{"formula": "Mn2Pt5Al", "sg": "Pbam", "xc": "r²SCAN", "lowest E_f (antisite pair) [eV]": 0.41}
{"formula": "Sr3Rh2Sn7", "sg": "Cmmm", "xc": "r²SCAN", "lowest E_f (antisite pair) [eV]": 1.31}
{"formula": "Zr3Ti2Ga3", "sg": "P63/mcm", "xc": "r²SCAN", "lowest E_f (antisite pair) [eV]": 0.52}
{"formula": "Mg2HgTe3", "sg": "Cc", "xc": "r2SCAN+rVV10", "lowest E_f (antisite pair) [eV]": -0.02}
{"formula": "rhodonite (MnSiO3)", "sg": "P-1", "xc": "r2SCAN+U", "lowest E_f (antisite pair) [eV]": 1.22}
{"formula": "alpha-BiTaO4", "xc": "r²SCAN", "lowest E_f (antisite pair) [eV]": 2.63}
{"formula": "chalcopyrite LiGaTe2", "sg": "I-42d", "xc": "r²SCAN", "lowest E_f (antisite pair) [eV]": 1.17}
{"formula": "GdMnAl4", "sg": "Cmcm", "case": "elements: metals", "xc": "r²SCAN", "lowest E_f (antisite pair) [eV]": 0.67}
{"formula": "Y2HgTe", "sg": "Cmcm", "xc": "r2SCAN+rVV10", "lowest E_f (antisite pair) [eV]": 0.89}
{"formula": "AlTaN2", "sg": "P63/mmc", "case": "elements: metals", "xc": "r²SCAN", "lowest E_f (antisite pair) [eV]": 3.97}
{"formula": "FeNiP", "sg": "Pnma", "xc": "r²SCAN", "lowest E_f (antisite pair) [eV]": 0.34}
{"formula": "In2ZrSe3", "sg": "P21/m", "xc": "r2SCAN+rVV10", "lowest E_f (antisite pair) [eV]": 1.89}